Calculated properties

Bi3O2S3 (I4/mmm, #139) was studied in r2SCAN+rVV10, where its E_f equals -0.84 eV atom⁻¹.

Within r²SCAN, the neutral copper vacancy (V_Cu) in HfCuSi2 (P4/nmm, #129) (Cu-rich limit) is found to have a formation energy before relaxation of 1.57 eV and a ΔM_tot of 0.0 μ_B.

the pyrite-type magnesium ditelluride(110) surface (MgTe2 (out of Mg2Te2) termination above Te, from the bulk band edges) was studied in r2SCAN+rVV10, where its VBM depth below vacuum equals 5.32 eV.

Within r2SCAN with HSE06 band edges, substitutional nitrogen on the oxygen site (N_O) in ordered Mg0.25Zn0.75O (Cm, #8) (2a site at (0.31, 0, 0.3)) is found to have an emission bandwidth at room temperature for hole capture by a center of charge -1 of 0.43 eV.

Within r²SCAN, interstitial chromium (Cr_i) diffusion in gallium(III) arsenide (GaAs) (F-43m, #216) (zinc-blende, +1 charge state, unpaired electrons: 5) is found to have a barrier to long-range migration in three dimensions of 0.46 eV.

Within r2SCAN with HSE06 band edges, the lithium vacancy (V_Li) in Li4SeO5 (C2/c, #15) (site (0.11, 0.17, 0.44), multiplicity 8, Wyckoff letter f) (remark: further charges may be stable) is found to have a ZPL energy for electron capture by the 0 charge state of 2.96 eV, a reorganisation energy λ for electron capture by a centre of charge 0 of 1.46 eV, an average phonon energy for electron capture in charge state 0 of 69 meV, a HR factor S, lower limit (e⁻ capture, charge state 0) of 21.2, a classical ΔE_b for nonradiative electron capture at charge 0 of 0.39 eV and a free-to-bound emission peak (radiative electron capture, initial q = 0) of 1.51 eV.

A sulfur interstitial (S_i) in sulvanite-type copper tantalum sulfide was studied in r2SCAN with HSE06 band edges, where its (+1/0) charge transition level above the VBM equals 0.62 eV, its (+1/0) charge transition level below the CBM equals 2.30 eV, its (0/-2) charge transition level above the VBM equals 2.81 eV and its (0/-2) charge transition level below the CBM equals 0.10 eV.

the SnRuTe(100) surface (P21/c, #14) (Te termination above Ru, from the bulk band edges) was studied in r²SCAN, where its VBM depth below vacuum equals 4.97 eV.

the Sr6NbO8(110) surface (Fm-3m, #225) (half a layer of Sr termination above 2 O) was studied in r²SCAN, where its surface energy equals 0.61 J m⁻².

A vanadium interstitial in yttrium orthovanadate (YVO4) (I41/amd, #141) was studied in HSE (remark: further charges may be stable), where its 300 K emission peak width (FWHM) for capture of a CBM electron by the +3 charge state equals 0.57 eV.

Within r²SCAN, the Bi14Mo5O36(100) surface (C2, #5) (BiO termination above O, from the bulk band edges) is found to have an electron affinity χ of 3.43 eV.

InSnF3 (Cm, #8) was studied in HSE, where its theoretical electronic band gap of a single layer equals 3.87 eV.